DFT results

compound, case, method, remark, result
amorphous In-Ga-Zn oxide (In:Ga:Zn = 5:1:3), "Zn atom (with a share of the trapped electrons; neighbours O at 2.02, 2.02 and 2.04 Å; nearest metal In at 2.75 Å; 1.69 Å from the defect) at an O vacancy (charge 0; the missing O was bonded to 3 In and 1 Zn; nearest metals Zn at 1.7 Å, In at 2.0 Å, In at 2.2 Å, In at 2.8 Å and Zn at 3.0 Å)", HSE06 on r2SCAN geometries, such values missed their lab check; a learned potential made the glass; it may ionize in a larger cell, quadrupole coupling C_Q of ⁶⁷Zn 12.1 MHz; field-gradient asymmetry η 0.72
a-In–Ga–Zn–O with cation ratio In:Ga:Zn = 2:1:3, "Zn atom (bonded to 3 O; 3.69 Å from the defect) at an O vacancy (charge 0; the missing O was bonded to 3 In and 1 Zn; nearest metals In at 2.2 Å, In at 2.3 Å, Zn at 2.4 Å, Zn at 3.2 Å and Zn at 3.2 Å)", LAK on r2SCAN geometries, such values missed their lab check; a learned potential made the glass; it may ionize in a larger cell; includes a lasting rearrangement of the glass, quadrupole coupling C_Q of ⁶⁷Zn -18.8 MHz
a-InZnO (In:Zn = 1:1), "Zn atom (bonded to 4 O; 2.30 Å from the defect) at interstitial H (charge -1; as a hydroxyl; nearest metals Zn at 2.3 Å, In at 2.5 Å, Zn at 2.5 Å, Zn at 2.7 Å and In at 3.0 Å)", LAK on r2SCAN geometries, "such values missed their lab check; a learned potential made the glass; it may ionize in a larger cell; metals trap two of the electrons, and in HSE06 such forms are almost never as stable as charge +1; includes a lasting rearrangement of the glass", quadrupole coupling C_Q of ⁶⁷Zn -23.2 MHz
a-InZnO (In:Zn = 1:2), "Zn atom (bonded to 4 O; 3.93 Å from the defect) at interstitial H (charge +1; as a hydroxyl; nearest metals Zn at 2.4 Å, Zn at 2.4 Å, Zn at 2.5 Å, Zn at 2.6 Å and In at 2.6 Å)", HSE06 on r2SCAN geometries, such values missed their lab check; a learned potential made the glass, quadrupole coupling C_Q of ⁶⁷Zn 6.9 MHz
a-InZnO (In:Zn = 1:5), "Zn atom (bonded to 4 O; 2.10 Å from the defect) at an O vacancy holding one H (charge +1; as H on metal; the missing O was bonded to 4 Zn; nearest metals Zn at 1.9 Å, Zn at 2.0 Å, Zn at 2.1 Å, Zn at 2.1 Å and Zn at 3.5 Å)", DFT-r2SCAN, such values missed their lab check; a learned potential made the glass, quadrupole coupling C_Q of ⁶⁷Zn 19.5 MHz; field-gradient asymmetry η 0.86
a-InZnO (In:Zn = 2:1), "Zn atom (bonded to 5 O at 2.01 to 2.39 Å), melt-quench model no. 4, without defects", DFT-r2SCAN, such values missed their lab check; a learned potential made the glass, quadrupole coupling C_Q of ⁶⁷Zn -10.3 MHz; field-gradient asymmetry η 0.88
amorphous In-Ga-Zn oxide (In:Ga:Zn = 1:1:2), "Zn atom (neighbours O at 1.88, 1.89 and 1.95 Å; nearest metal Ga at 2.95 Å; 2.3 Å from the defect) at an O vacancy (charge +2; the missing O was bonded to 1 Ga and 3 Zn; nearest metals Zn at 2.2 Å, Zn at 2.3 Å, Zn at 2.3 Å, Ga at 2.7 Å and Zn at 3.2 Å)", HSE06 on r2SCAN geometries, such values missed their lab check; a learned potential made the glass, quadrupole coupling C_Q of ⁶⁷Zn 53.9 MHz; field-gradient asymmetry η 0.18
a-GaZnO (Ga:Zn = 1:5), "Zn atom (bonded to 4 O at 1.97 to 2.09 Å), melt-quench model no. 4, without defects", DFT-r2SCAN, "such values missed their lab check; a learned potential made the glass; the sign means little, as η is near 1", quadrupole coupling C_Q of ⁶⁷Zn -17.4 MHz; field-gradient asymmetry η 0.92
a-GaZnO (Ga:Zn = 1:1), "Zn atom (bonded to 4 O; 2.57 Å from the defect) at interstitial H (charge +1; as a hydroxyl; nearest metals Ga at 2.4 Å, Zn at 2.6 Å, Ga at 2.7 Å, Zn at 2.9 Å and Ga at 3.1 Å)", DFT-r2SCAN, such values missed their lab check; a learned potential made the glass, quadrupole coupling C_Q of ⁶⁷Zn 7.1 MHz; field-gradient asymmetry η 0.45
a-In–Ga–Zn–O with cation ratio In:Ga:Zn = 5:1:6, "Zn atom (bonded to 4 O; 3.22 Å from the defect) at an O vacancy holding one H (charge +1; as H on metal; the missing O was bonded to 4 Zn; nearest metals Zn at 1.9 Å, Zn at 1.9 Å, Zn at 1.9 Å, Zn at 2.2 Å and Ga at 3.4 Å)", DFT-r2SCAN, such values missed their lab check; a learned potential made the glass, quadrupole coupling C_Q of ⁶⁷Zn 22.6 MHz; field-gradient asymmetry η 0.16
amorphous In-Ga-Zn oxide (In:Ga:Zn = 1:2:1), "Zn atom (bonded to 4 O; 3.69 Å from the defect) at an O vacancy holding one H (charge +1; as H on metal; the missing O was bonded to 1 In, 1 Ga and 1 Zn; nearest metals Zn at 2.0 Å, Ga at 2.0 Å, In at 2.9 Å, Ga at 3.1 Å and Ga at 3.2 Å)", HSE06 on r2SCAN geometries, such values missed their lab check; a learned potential made the glass, quadrupole coupling C_Q of ⁶⁷Zn 45.4 MHz
a-In–Ga–Zn–O with cation ratio In:Ga:Zn = 3:2:1, "Zn atom (bonded to 4 O; 3.21 Å from the defect) at an O vacancy holding one H (charge -1; as H on metal; the missing O was bonded to 1 In, 1 Ga and 1 Zn; nearest metals In at 1.7 Å, Ga at 1.8 Å, Ga at 2.7 Å, Ga at 3.1 Å and In at 3.7 Å)", DFT-r2SCAN, "such values missed their lab check; a learned potential made the glass; metals trap two of the electrons, and in HSE06 such forms are almost never as stable as charge +1; includes a lasting rearrangement of the glass", quadrupole coupling C_Q of ⁶⁷Zn 17.0 MHz; field-gradient asymmetry η 0.81
a-In–Ga–Zn–O with cation ratio In:Ga:Zn = 1:1:4, "Zn atom (bonded to 4 O at 1.90 to 2.15 Å), melt-quench model no. 6, without defects", DFT-r2SCAN, such values missed their lab check; a learned potential made the glass, quadrupole coupling C_Q of ⁶⁷Zn -30.1 MHz; field-gradient asymmetry η 0.76
amorphous In-Ga-Zn oxide (In:Ga:Zn = 1:3:6), "Zn atom (bonded to 5 O; 3.71 Å from the defect) at an O vacancy with one H 2.9 Å away (charge -1; as H on metal; the missing O was bonded to 1 Ga and 2 Zn; the metals nearest to the vacant site are Ga at 1.5 Å, Zn at 1.7 Å, Zn at 1.8 Å, Zn at 2.7 Å and Ga at 3.3 Å)", LAK on r2SCAN geometries, "such values missed their lab check; a learned potential made the glass; metals trap two of the electrons, and in HSE06 such forms are almost never as stable as charge +1", quadrupole coupling C_Q of ⁶⁷Zn -6.3 MHz
a-InZnO (In:Zn = 1:3), "Zn atom (with a share of the trapped electrons; neighbours O at 1.98, 1.98 and 2.00 Å; nearest metal In at 2.82 Å; 3.89 Å from the defect) at interstitial H (charge -1; as a hydroxyl; nearest metals Zn at 2.4 Å, Zn at 2.7 Å, Zn at 2.7 Å, In at 2.8 Å and In at 2.9 Å)", HSE06 on r2SCAN geometries, "such values missed their lab check; a learned potential made the glass; it may ionize in a larger cell; metals trap two of the electrons, and in HSE06 such forms are almost never as stable as charge +1; includes a lasting rearrangement of the glass", quadrupole coupling C_Q of ⁶⁷Zn 18.8 MHz; field-gradient asymmetry η 0.75
a-GaZnO (Ga:Zn = 1:2), "Zn atom (bonded to 4 O; 3.91 Å from the defect) at interstitial H (charge -1; as a hydroxyl; nearest metals Ga at 2.3 Å, Ga at 2.5 Å, Ga at 2.5 Å, Zn at 3.0 Å and Zn at 3.5 Å)", LAK on r2SCAN geometries, "such values missed their lab check; a learned potential made the glass; metals trap two of the electrons, and in HSE06 such forms are almost never as stable as charge +1", quadrupole coupling C_Q of ⁶⁷Zn -13.0 MHz
amorphous In-Ga-Zn oxide (In:Ga:Zn = 1:4:1), "Zn atom (bonded to 4 O; 2.86 Å from the defect) at interstitial H (charge -1; as a hydroxyl; nearest metals Ga at 2.3 Å, Zn at 2.6 Å, Ga at 2.6 Å, In at 2.8 Å and Zn at 2.9 Å)", LAK on r2SCAN geometries, "such values missed their lab check; a learned potential made the glass; metals trap two of the electrons, and in HSE06 such forms are almost never as stable as charge +1; includes a lasting rearrangement of the glass", quadrupole coupling C_Q of ⁶⁷Zn -25.6 MHz
amorphous InGaZnO4 (cooled at 270 K/ps), "Zn atom (bonded to 4 O; 2.93 Å from the defect) at an O vacancy with one H 4.6 Å away (charge +1; as H on metal; the missing O was bonded to 1 In and 3 Zn; the metals nearest to the vacant site are Zn at 1.9 Å, Zn at 2.3 Å, In at 2.6 Å, Zn at 2.9 Å and Ga at 3.2 Å)", HSE06 on r2SCAN geometries, "such values missed their lab check; a learned potential made the glass; includes a lasting rearrangement of the glass; the sign means little, as η is near 1", quadrupole coupling C_Q of ⁶⁷Zn 24.5 MHz
a-In–Ga–Zn–O with cation ratio In:Ga:Zn = 2:1:2, "Zn atom (bonded to 4 O; 2.87 Å from the defect) at interstitial H (charge +1; as a hydroxyl; nearest metals Zn at 2.4 Å, In at 2.7 Å, In at 2.7 Å, In at 2.8 Å and Zn at 2.9 Å)", HSE06 on r2SCAN geometries, such values missed their lab check; a learned potential made the glass, quadrupole coupling C_Q of ⁶⁷Zn -27.4 MHz
a-InZnO (In:Zn = 5:1), "Zn atom (bonded to 4 O; 3.46 Å from the defect) at interstitial H (charge -1; as H on metal; nearest metals In at 1.8 Å, In at 1.9 Å, Zn at 2.2 Å, Zn at 3.5 Å and In at 3.5 Å)", LAK on r2SCAN geometries, such values missed their lab check; a learned potential made the glass; usually not the lowest form at this charge, quadrupole coupling C_Q of ⁶⁷Zn -17.2 MHz
a-In–Ga–Zn–O with cation ratio In:Ga:Zn = 2:3:1, "Zn atom (neighbours O at 1.94, 1.95, 2.05 and 2.39 Å; H at 1.67 Å; nearest metal Zn at 2.93 Å; 1.67 Å from the defect) at interstitial H (charge -1; as H on metal; nearest metals Zn at 1.7 Å, Ga at 2.0 Å, In at 2.2 Å, In at 2.3 Å and Zn at 2.9 Å)", DFT-r2SCAN, "such values missed their lab check; a learned potential made the glass; usually not the lowest form at this charge; the sign means little, as η is near 1", quadrupole coupling C_Q of ⁶⁷Zn 14.7 MHz; field-gradient asymmetry η 0.92